DFT results

crystal; case; functional; remark; C_Q(¹⁷O) [MHz]; quadrupolar asymmetry parameter ηQ
amorphous InGaZnO₄ cooled from the melt at 270 K/ps; "O atom (bonded to 2 In and 1 Zn; 3.24 Å from the defect) at interstitial H (charge -1; as H on metal; nearest metals Zn at 1.6 Å, In at 2.1 Å, Ga at 2.3 Å, Ga at 2.9 Å and Ga at 3.0 Å)"; DFT (r2SCAN); "such values missed their lab check; a learned potential made the glass; usually not the lowest form at this charge"; 4.56; 0.38